Simulation summary

hybrid DFT (HSE06) predicts that the Sn_Ga defect (site 2 of 3) in Ba2Pt3PdGa4 intermetallic in C222, orthorhombic (1 in every 12 substituted) has a density of electronic states g(E) within roughly 0.4 eV on either side of the Fermi level of 0.423 states/eV per atom. rVV10 gives the (110) surface plane of AgAuSn intermetallic in F-43m, cubic (film thickness 9.0 Å) a workfunction of 4.62 eV. DFT-PBEsol predicts that the Ru_In defect in Cu3Au-type Ni3In (1 in every 8 substituted) (remark: doubtful) has a net magnetic moment of the simulation cell (spin only) of 0.592 Bohr magnetons. DFT (r2SCAN) gives La8Pt2Se2Te3S in C2/m, monoclinic an average distance d_avg from S to the 6 nearest atoms of 3.177 Å and an average distance d_avg from Te to the 6 nearest atoms of 3.184 Å. DFT (r2SCAN) predicts that IrB3 in P-6m2 has a formation energy from the elements of 0.00 eV/atom. DFT-PBEsol predicts that the (001) surface of PtSbTe in P213 (9.8 Å film) has a surface energy per unit area of 0.51 J/m2. MS-B86bl predicts that a (100) film of ytterbium copper antimonide (YbCuSb2) (≈13-Å-thick layer) (remark: 4f levels left out) has a calculated bandgap of 0.00 eV. DFT (r2SCAN) predicts that Sc3Pt2Ag3 in P-62m has a V/N of 18.9 Å³ per atom.